formula & case & functional & remark & molecular E_ads, negative for exothermic adsorption [eV] \\
\hline
W(110) (clean surface) & tris(dimethylamino)silane adsorbed on a full inhibitor layer of butanethiol (bound by BuSH → C4H9S* + ½ H2; 6.1 per nm²), 1.48 nm² periodic slab model & r2SCAN+rVV10 & not checked against measurements & -0.45 \\
amorphous HfO2 with 6.7 OH per nm² & HfCl4 adsorbed on a full inhibitor layer of 1,2-ethanedithiol (bound by ethanedithiol + OH* → C2H5S2* + H2O; 3.3 per nm²), 1.19 nm² cell & ωB97M-V//r2SCAN+rVV10 & not checked against measurements; one patch of a glass that a learned potential made & -1.26 \\
Cu(111) (clean surface) & (tert-butylimido)tris(dimethylamido)tantalum adsorbed on a full inhibitor layer of butanethiol (bound by BuSH → C4H9S* + ½ H2; 6.1 per nm²), less one molecule per cell,, 1.48 nm² periodic slab model & r2SCAN+rVV10 & not checked against measurements & -0.66 \\